Task: estimate the rev-vdW-DF2 result for TlOH (#156).
Answer: calculated band-gap energy 1.35 eV

Task: estimate the a study of an altermagnet's splitting in HSE06 (with r2SCAN+U's k-mesh correction) result for beta-Fe₂O(PO₄) (#141).
Answer: HSE06 mean altermagnetic band splitting 0.296 eV

Task: estimate the LDA result for CaPt(CN)2 (Amm2) (compare: mixture).
Answer: calculated Kohn–Sham gap in the local-density approximation (LDA) 0.00 eV

Task: estimate the r2SCAN+U result for Na₃Fe₅O₉ (#4).
Answer: calculated band-gap energy 2.31 eV